LDA gives In₂TeS (Amm2) a heat of formation of -0.35 eV/atom.
PET-OMat-S (machine-learned potential) predicts that Co₉Rh (Amm2) has a heat of formation of 0.01 eV/atom.
MACE-MPA-0 (machine-learned potential) predicts that PtCdS₂ (P4/mmm) has a heat of formation of -0.16 eV/atom.
GGA-PBEsol predicts that YB₆ (Pm3̄m) has a heat of formation of -0.40 eV/atom.